InIr2Mg (P4/mmm)
functional: rMS-RPBEl
average volume per atom: 15.8 Å^3/atom

InZnZr (P63/mmc)
functional: r2SCAN+rVV10
average volume per atom: 19.1 Å^3/atom

ZnHg3MgTe5 (R3m)
functional: DFT-PBEsol
average volume per atom: 32.9 Å^3/atom

ordered MoSn1.5Ge0.5 (Fmm2)
functional: PET-OMat-S (machine-learned potential)
average volume per atom: 20.1 Å^3/atom

VTaB4 (P6/mmm), 2/2 superlattice
functional: PET-OMat-S (machine-learned potential)
average volume per atom: 8.6 Å^3/atom

NbW2Ta2 (I4mm)
functional: DFT (r2SCAN)
average volume per atom: 17.0 Å^3/atom

Ge2SSe2Te (P3m1)
functional: DFT (LDA)
average volume per atom: 21.6 Å^3/atom

Ta2PdRh3Al2 (I4mm)
functional: DFT-PBEsol
average volume per atom: 14.4 Å^3/atom